DFT results

compound & space group & method & R(450 nm) [%] & R(550 nm) [%] & R(633 nm) [%] & R(650 nm) [%] \\
\hline
Ag$_{2}$Al & Pnma, orthorhombic & r2SCAN & 65 & 66 & 70 & 71 \\
V$_{3}$MnAl$_{2}$ & P4mm, tetragonal & r2SCAN & 52 & 53 & 54 & 54 \\
CaRhGa & P4/nmm & r2SCAN & 43 & 53 & 55 & 55 \\
Tb$_{3}$Pd$_{7}$P$_{4}$ & C2/m, monoclinic & r2SCAN & 43 & 42 & 44 & 44 \\
Sc8Ag & I4/mmm & r2SCAN & 43 & 47 & 50 & 51 \\
SrAg$_{2}$In & Pnma, orthorhombic & r2SCAN & 64 & 64 & 62 & 62 \\
Cs2HgI & Cmcm & r²SCAN+rVV10 & 8 & 9 & 12 & 13 \\
CsKCd2BiSb & P3m1 & r²SCAN+rVV10 & 43 & 38 & 36 & 35 \\
SrCu$_{2}$Al & P6$_{3}$/mmc, hexagonal & r2SCAN & 57 & 65 & 65 & 65 \\
La$_{2}$Pt$_{4}$SnSb$_{3}$ & P$\bar{4}$m2, tetragonal & r2SCAN & 44 & 51 & 49 & 48 \\
SrAg$_{4}$In$_{8}$ & I4/mmm, tetragonal & r2SCAN & 76 & 75 & 76 & 77 \\
Ta$_{6}$CrAl & Pm$\bar{3}$, cubic & r2SCAN & 59 & 62 & 68 & 68 \\